First-principles data

Q: What does PBE0-D4//rev-vdW-DF2 give for Al(C2H7N)H3 in the solid state (where C2H7N has the SMILES string CNC) (molecular crystal, space group P21/c, Z = 4 in the primitive cell) (remark: the same calculation in rev-vdW-DF2 missed its lab check on differences between like compounds)?
A: The sublimation energy excluding zero-point and thermal contributions is 90.2 kJ/mol, the enthalpy of sublimation at 298 K is 84.2 kJ/mol and the change in D4 dispersion energy on sublimation (static, gas minus crystal) is 41.7 kJ/mol.